vapor-phase ligand metathesis of SiF(CH3)3 with Al(CH3)3 giving Si(CH3)4 and Al(CH3)2F by transition-state theory with Eckart tunneling on PW6B95-D3(BJ)//ωB97X-D3(BJ) (remark: not checked against measurements) -> log10(k∞/cm³ molecule⁻¹ s⁻¹) at 100 °C -24.6, log10(k∞/cm³ molecule⁻¹ s⁻¹) at 200 °C -22.5, log10(k∞/cm³ molecule⁻¹ s⁻¹) at 300 °C -21.2, log10(k∞/cm³ molecule⁻¹ s⁻¹) at 400 °C -20.2
reactant complex of the gas-phase abstraction Ti(N(CH3)2)2Cl2 + NH2 → Ti(CH3NCH2)(N(CH3)2)Cl2 + NH3, doublet by ωB97X-D3(BJ) -> C-H internuclear distance for the bond broken in going from reactants to products 1.10 Å, Mayer bond order (MBO) of the C–H bond cleaved during the reaction 0.94, N-H internuclear distance for the bond formed in going from reactants to products 2.64 Å, Mayer bond order (MBO) of the N–H bond created during the reaction 0.00
amorphous In-Zn oxide (In:Zn = 1:5), O atom (bonded to 4 Zn; 3.50 Å from the defect) at an O vacancy (charge 0; the missing O was bonded to 4 Zn; nearest metals Zn at 1.7 Å, Zn at 1.7 Å, Zn at 1.8 Å, Zn at 2.4 Å and Zn at 3.2 Å) by HSE06 on r2SCAN geometries (remark: such values missed their lab check; a learned potential made the glass) -> ¹⁷O quadrupolar coupling constant C_Q -2.17 MHz
Ni2Si (Pnma), K_Ni center, the lowest of the inequivalent sites, rich limits set by the pure elements or spontaneous vacancies, ignoring other compounds by RPBE on r2SCAN geometries (remark: not checked against measurements) -> heat of solution of bulk potassium at the Ni-rich limit 6.11 eV, heat of solution of bulk potassium at the Si-rich limit 5.34 eV
amorphous In-Ga oxide (In:Ga = 1:5), Ga atom (bonded to 6 O; 3.51 Å from the defect) at interstitial H (charge -1; as a hydroxyl; nearest metals Ga at 2.5 Å, Ga at 2.5 Å, Ga at 2.6 Å, Ga at 2.6 Å and Ga at 3.0 Å) by HSE06 on r2SCAN geometries (remark: such values missed their lab check; a learned potential made the glass; metals trap two of the electrons, and in HSE06 such forms are almost never as stable as charge +1) -> ⁷¹Ga quadrupolar coupling constant C_Q -29.3 MHz
non-crystalline TeO2, reaction Te-O + HF → Te-F + H-O of one molecule with one Te-O bond, at one 1.89 Å bond picked for a low transition state, with the attacked Te bonded to 4 O, and the leaving O to 2 Te at an angle of 107° to the bond by r2SCAN+rVV10 (remark: a learned potential made the glass) -> ΔZPE of the pre-reaction complex (vs. free molecule + bare glass) 0.01 eV, zero-point energy correction to the reaction energy (relative to the free gas and the empty glass) 0.08 eV
non-crystalline ZrSiO4, reaction Zr-O + NH3 → Zr-NH2 + H-O of one molecule with one Zr-O bond, at one 2.19 Å bond picked as typical, with the attacked Zr bonded to 7 O, and the leaving O to 1 Si and 2 Zr at angles of 102° and 105° to the bond by rev-vdW-DF2 on r2SCAN+rVV10 geometries (remark: barely checked against measurements; a learned potential made the glass; other bonds change too; probably about 0.2 eV too low, to judge by coupled cluster on molecules; the search is unsure in glasses with a metal; includes the molecule's move from another atom, where it may react more easily; leaves out any barrier to the bond's final parting) -> reaction barrier measured from the molecule's most stable state beside the bond 1.58 eV
gas-phase protolysis WH(NH2)Cp2 + NH3 → W(NH2)2Cp2 + H2 by r2SCAN-D4//ωB97X-D3(BJ) (remark: the same calculation in ωB97M-V missed its lab check on activation energies) -> activation enthalpy ΔH‡ at 298 K for the singlet pathway from isolated reactants 152.8 kJ mol⁻¹
O2(ads) on Ru(10-15) at a preadsorbed TMM coverage of 2.2 nm⁻², 1.35 nm² cell, tmm: trimethylenemethane by rev-vdW-DF2 (remark: this method missed its lab check on clean surfaces; the layer rearranges into a lower form than its reference; an adsorbed state may be short-lived; it may split as it lands; the search may have missed a lower arrangement of the layer) -> adsorption energy E_ads (negative = bound) -3.00 eV
BH* dissociation to B* and H* on the Rh(100) surface by harmonic transition-state theory on optB88-vdW//rev-vdW-DF2 (remark: the same calculation in rev-vdW-DF2 missed its lab check on barriers; the saddle is mainly another motion than the bond's breaking) -> log10 kf(200 °C) in s⁻¹ 12.7, log10 kf(300 °C) in s⁻¹ 12.7, log10 kf(400 °C) in s⁻¹ 12.7, log10 of the reverse rate constant in s⁻¹ at 300 °C, per site at unit coverages 9.7
amorphous In-Zn-O with In:Zn = 5:1, O atom (neighbours In at 2.07 Å (which has 5 O), In at 2.14 Å (5 O), In at 2.17 Å (6 O), In at 2.64 Å (6 O); 2.57 Å from the defect) at an O vacancy with one H 2.8 Å away (charge -1; as H on metal; the missing O was bonded to 3 In; the metals nearest to the vacant site are In at 1.5 Å, In at 1.9 Å, In at 2.3 Å, In at 2.8 Å and In at 3.4 Å) by HSE06 ΔSCF on r2SCAN geometries (remark: not checked against measurements; a learned potential made the glass; metals trap two of the electrons, and in HSE06 such forms are almost never as stable as charge +1; without the cell's charged background, about 0.2 eV higher per unit of positive charge) -> O 1s binding energy relative to the average for oxygen in the defect-free film -0.31 eV
GeTe (R3m), polar rhombohedral structure, in compression along [2-1-10], other stresses relaxed by r2SCAN -> interatomic distance of the most elongated Ge-Te neighbor pair at 0% strain in compression 3.297 Å, interatomic distance of the most elongated Ge-Te neighbor pair at 0.8% strain in compression 3.299 Å, interatomic distance of the most elongated Ge-Te neighbor pair at 2% strain in compression 3.314 Å, interatomic distance of the most elongated Ge-Te neighbor pair at 4% strain in compression 3.358 Å, interatomic distance of the most elongated Ge-Te neighbor pair at 6% strain in compression 3.431 Å, interatomic distance of the most elongated Ge-Te neighbor pair at 8% strain in compression 3.496 Å
the reaction Ti(CH3)Cl3* → Ti(CH3)Cl2* + Cl* on Si-terminated C54-TiSi2(111) precovered with 8.8 Si per nm², 1.36 nm² cell by harmonic transition-state theory on RPBE//rev-vdW-DF2 (remark: may be too fast, as any rise to the separated fragments isn't counted; the reactant is unbound in this method, so this means little) -> log10 kf(200 °C) in s⁻¹ 8.5, log10 kf(300 °C) in s⁻¹ 9.2, log10 kf(400 °C) in s⁻¹ 9.7
amorphous Cu50Zr50 with one Cu atom replaced by Zn, mean over sites by RPBE on r2SCAN geometries (remark: not checked against measurements; a learned potential made the glass) -> ΔE_sub, reference: bulk Zn, bulk Cu -0.07 eV
1.6 H atoms nm⁻² on initially bare Si0.5Ge0.5(100) with p(2×2) buckled dimers, removal of one surface atom as SiH(g), 1.23 nm² cell by rev-vdW-DF2//r2SCAN+rVV10 (remark: not checked against measurements; an upper bound; one random arrangement of the alloy) -> E_removal (easiest site found, any ligands from the surface) 5.77 eV
hydroxylated α-Al2O3(0001) surface with 15.3 bridging OH groups per nm², band of the C-C stretch of CH3 bonded to C (mixed with the bend of OH bonded to two Al; twist of CH2 bonded to C and Ru; the higher in wavenumber of 2 such; one mode per cell) at the reacting site after the step Ru(dmbd)(CO)3 → Ru(dmbd)(CO)2* + CO (dmbd = 2,3-dimethylbutadiene), 1.4 nm² cell by r2SCAN+rVV10 (remark: the product may have lower forms) -> mean bond length ⟨r⟩ of the stretching bonds 1.499 Å, bond-projected interatomic force constant in Cartesian coordinates 20.6 eV/Å², participation of the named motion in the band 27 %
amorphous Ga-Zn oxide (Ga:Zn = 5:1), Ga atom (bonded to 4 O; to 5 O without the defect; 3.54 Å from the defect) at interstitial H (charge -1; as H on metal; nearest metals Ga at 1.5 Å, Ga at 2.4 Å, Ga at 2.6 Å, Ga at 3.0 Å and Ga at 3.1 Å) by HSE06 on r2SCAN geometries (remark: such values missed their lab check; a learned potential made the glass; usually not the lowest form at this charge) -> ⁷¹Ga quadrupolar coupling constant C_Q -24.7 MHz
oxidation of the Si–Ge bond in the SiGe cluster model SiH2(GeH3)-GeH3 by HO2⁻ in water, 4 further explicit waters, etchant at 1 mol/L, multistep oxidation by ωB97M-V/C-PCM//B3LYP-D4 (remark: this method missed its lab check) -> Gibbs free energy of the reactant complex relative to the separated reactants at 25 °C 27.6 kJ mol⁻¹, free energy of the Si–O bond-forming transition state TS1 relative to the isolated reactants at 25 °C 26.7 kJ mol⁻¹, Gibbs energy of the addition intermediate at 25 °C measured from the isolated reactants 4.8 kJ mol⁻¹, G_rel of TS2 (Ge–O formation, Si–Ge and O–O scission, H-transfer, 25 °C, zero at isolated reactants) 39.3 kJ mol⁻¹, free energy of the product complex with respect to the isolated reactants at 25 °C -420.5 kJ mol⁻¹
amorphous Ga2O3 (a-Ga2O3), O atom (bonded to 3 Ga; 3.19 Å from the defect) at an O vacancy (charge +2; the missing O was bonded to 3 Ga; nearest metals Ga at 1.7 Å, Ga at 2.1 Å, Ga at 2.8 Å, Ga at 3.1 Å and Ga at 3.6 Å) by HSE06 on r2SCAN geometries (remark: such values missed their lab check; a learned potential made the glass; includes a lasting rearrangement of the glass) -> ¹⁷O quadrupolar coupling constant C_Q 2.99 MHz
molybdenite (MoS2) (P63/mmc), W_i center by HSE06 (remark: a lower state may be missing; spin-orbit coupling matters here, and is left out; less sure for a partly filled d or f shell; a charge may not be stable; this method missed its lab check) -> (+1/+2) thermodynamic transition level below the conduction band edge 0.57 eV, (0/+1) thermodynamic transition level below the conduction band edge 0.37 eV, (-1/0) thermodynamic transition level below the conduction band edge 0.16 eV
ordered Hf0.5Zr0.5O2 (Pc), (Ti_Hf–H_i) defect complex, polar orthorhombic phase, Hf and Zr in alternate (001) planes, charge 0, C1 symmetry, local vibrational mode: the 3rd highest of 3, a bend or wag of H across its bond to O by HSE06 at r2SCAN's lattice (remark: may lie within the host's longitudinal optical band) -> harmonic frequency 808 1/cm
amorphous Ga-Zn-O with Ga:Zn = 1:5, Zn atom (bonded to 4 O; 3.93 Å from the defect) at interstitial H (charge -1; as a hydroxyl; nearest metals Zn at 2.4 Å, Zn at 2.5 Å, Zn at 2.5 Å, Zn at 2.6 Å and Ga at 2.8 Å) by HSE06 on r2SCAN geometries (remark: such values missed their lab check; a learned potential made the glass; metals trap two of the electrons, and in HSE06 such forms are almost never as stable as charge +1; includes a lasting rearrangement of the glass) -> ⁶⁷Zn C_Q -14.2 MHz
isolated Pt adatom at the B-type step (triangular microfacet) on Ti(0001) by r2SCAN+rVV10 (remark: this method missed its lab check on barriers) -> edge-diffusion activation barrier at the lower step edge (hop mechanism) 0.162 eV, step-descent barrier by hopping, from the upper step edge 1.376 eV, step-descent barrier by exchange, from the upper step edge 0.331 eV
amorphous InGaZnO_x (In/Ga/Zn molar ratio 1/3/6), Zn atom (bonded to 4 O; 3.30 Å from the defect) at an O vacancy (charge +2; the missing O was bonded to 1 Ga and 3 Zn; nearest metals Zn at 1.7 Å, Ga at 2.3 Å, Ga at 2.6 Å, Zn at 2.8 Å and Zn at 2.8 Å) by HSE06 on r2SCAN geometries (remark: such values missed their lab check; a learned potential made the glass; includes a lasting rearrangement of the glass) -> ⁶⁷Zn C_Q -21.9 MHz
Mg_Co defect 3.8 Å beneath the Co/Si-terminated (110) surface of CoSi2 by r2SCAN+rVV10 on rescaled rev-vdW-DF2 geometries (remark: the same calculation in rev-vdW-DF2 missed its lab check on pure metals) -> Mg-on-Co substitutional formation energy E_form with chemical potentials from the elemental solids (Co ferromagnetic) 3.24 eV
monoclinic HfO2 (P21/c), Sn on Hf's site next to Sn on Hf's site, in its lowest form at each charge by HSE06 (remark: the supercell may bias an open shell's anisotropy; not checked against measurements) -> linear strain dependence of the formation energy under in-plane biaxial tension on (001), defect charge +1, Fermi level pinned at the valence band edge 50 meV/%, slope of defect formation energy vs. tensile strain, uniaxial stress along [100], charge +1, Fermi level at the valence band edge 4 meV/%
initially bare ZrN(100), after replacing 4.8 N per nm² by 3 F each, reaction N(surface) + 3 HF(g) → 3 F(surface) + NH3(g), 0.84 nm² cell by rev-vdW-DF2//r2SCAN+rVV10 (remark: not checked against measurements; a rebuilt layer, which a real surface needn't reach) -> average reaction energy from zero to this coverage -3.76 eV, mean differential reaction energy over the coverage step from 2.4 per nm² to this coverage -3.48 eV
WNi4 (I4/m) by PBEsol -> lattice constant a 5.6656 Å, unit-cell parameter c 3.5124 Å [expt.: a = 5.73, c = 3.55 Å (body-centred tetragonal)]
Ir (Fm-3m), randomly placed Zn atoms on Ir sites, 12.0 per 100 lattice sites by PBEsol -> typical nearest-neighbour Zn–Zn separation 2.70 Å, typical interatomic distance from zinc to the closest iridium atom 2.69 Å, typical nearest-neighbour Ir–Ir separation 2.68 Å
(11-20)-oriented α-AlF3, ligand transfer F* + SiHCl(CH3)2 → Cl* + SiHF(CH3)2, which hands Cl to a top Al atom (originally bonded to 5 F), 1.39 nm² cell by HSE06-D3(BJ)//r2SCAN+rVV10 (remark: not checked against measurements; the ligand ends on another atom) -> reaction energy from the most strongly bound state found to the separated products 1.36 eV
Ti2AlN (P63/mmc), vacancy-mediated Ca diffusion, on Al's site, paired with a vacancy of Al by PBEsol on r2SCAN geometries (remark: not checked against measurements) -> Eb(solute–vacancy), with Eb > 0 for attraction 0.20 eV
unmodified tantalum (110), ordered monolayer of the phosphonic acid C12H24F3O3P (R-PO(OH)2 → RPO3H* + ½ H2, R = 12,12,12-trifluorododecyl), 3.72 molecules per nm², 2 per cell by optB88-vdW on rev-vdW-DF2 geometries (remark: this kind of calculation missed its lab check; such changes were mostly too negative; noisy by about 0.05 eV) -> Φ_coated − Φ_uncoated -0.86 eV